DFT results

monoclinic Ni4ZnSi in C2/m by r2SCAN meta-GGA → energy width ΔE of the hyperbolic window 0.00 eV, average interband contribution to Im(ε) in the 800–2500 nm range 33
TiNi2B4 in Immm by r2SCAN meta-GGA → optical reflectivity R at 450 nm 47 %, optical reflectivity R at 550 nm 52 %, optical reflectivity R at 633 nm 60 %, optical reflectivity R at 650 nm 61 %
orthorhombic Ba3Al3Si2 in Cmcm by r2SCAN meta-GGA → closest Al–Si contact distance 2.53 Å, closest Ba–Al contact distance 3.37 Å, closest Ba–Si contact distance 3.41 Å
Zn2GaTe4 in I-42m by r2SCAN+rVV10 → mean net atomic charge of Zn from Bader analysis 0.53 e, mean net atomic charge of Ga from Bader analysis 0.66 e, mean net atomic charge of Te from Bader analysis -0.43 e
rhombohedral Ba2CuZn6Al in R-3m by r2SCAN meta-GGA → imaginary dielectric function ε2 (interband only) at 0.5 eV 88, imaginary dielectric function ε2 (interband only) at 0.75 eV 57, imaginary dielectric function ε2 (interband only) at 1 eV 36, imaginary dielectric function ε2 (interband only) at 1.25 eV 30, imaginary dielectric function ε2 (interband only) at 1.5 eV 32, imaginary dielectric function ε2 (interband only) at 2 eV 20
CuVO3F in P-1 by r2SCAN+U → Cu 3d PDOS per atom integrated over occupied states 9.1, mean energy of the filled copper 3d states measured from the valence band edge -3.04 eV, V 3d PDOS per atom integrated over occupied states 2.8, mean energy of the filled vanadium 3d states measured from the valence band edge -3.46 eV, O 2p PDOS per atom integrated over occupied states 4.8, mean energy of the filled oxygen 2p states measured from the valence band edge -2.62 eV
monoclinic ZrSbSe4 in C2/m by r2SCAN+rVV10 → DOS at EF with SOC 0.36 per eV per atom
tetragonal Ru2GaGe in P4/mmm by r2SCAN meta-GGA → bulk modulus B0 230 GPa
MnCoRhSb in F-43m by r2SCAN meta-GGA → heat of formation -0.3 eV/atom
monoclinic Cs3YSc2Se6 in C2/m by HSE06 hybrid DFT → computed minimum direct band gap 2.87 eV, computed band gap with SOC 2.17 eV, computed SOC-corrected minimum direct gap 2.83 eV
tetragonal Mg2Co5SnB2 in P4/mbm by r2SCAN meta-GGA → magnetic moment per atom 0.0 μ_B/atom
tetragonal MgTiZn2 in P4/mmm by r2SCAN meta-GGA → d ln M/d ln V 0.61, bulk modulus −V(∂P/∂V) 82.7 GPa